## BaGa2Se4 (I422, #97)
r2SCAN+rVV10 results
mean surface energy of the equilibrium shape: 0.46 J/m²
share of the equilibrium shape on its main form of face: 46 %
flatness of the equilibrium shape: 1
elongation of the equilibrium shape: 1.78
sphericity of the equilibrium shape: 0.89
formation energy of a 5 nm particle: -1.156 eV per atom

## Co3NiIr4As24 (R-3, #148), H at an interstitial site (H_i)
r2SCAN results
binding energy of one added H atom: -0.89 eV
volume that one added H atom takes up: 5.3 Å³
change of the cell's net moment with one H atom added: 0.00 μB

## Mg3Al2Si3O12 garnet
r2SCAN results
shear modulus: 94 GPa
Young's modulus: 239 GPa
experiment: shear modulus = 89 GPa (pyrope, garnet, single crystal, 298 K)

## Ga2Ge2O7 (P2/m, #10)
r2SCAN results
volume: 10.1 Å³ per atom

## Ac4Bi2O (I4/mmm, #139)
r2SCAN results
magnetic moment: 0.00 μB per atom

## bismuth scandate (C2/c, #15)
DD-r2SCANH with spin-orbit coupling results
computed band gap: 4.19 eV

## CuGaSiTe4 (Pc)
r2SCAN+rVV10 results
volume: 28.5 Å³ per atom

## Ti16V7SiO40 (P-1, #2)
r2SCAN+U results
volume: 10.6 Å³ per atom